monoclinic HfO2 in P21/c, interstitial Ta, charge -2, spin 1/2, about C1 symmetry, nucleus: Hf with 7 O at 2.03 to 2.24 Å, 5.23 Å from the atom with the most spin
functional: PBEsol on HSE06 geometries
remark: hardly checked against measurements for such a metal; this charge is never the stable one; the orbital term is left out, and may be large; the isotropic part lacks core polarization
isotropic hyperfine coupling constant of ¹⁷⁷Hf: 24.5 MHz
dipolar ¹⁷⁷Hf hyperfine coupling constant T (A∥ = a_iso + 2T): 1.64 MHz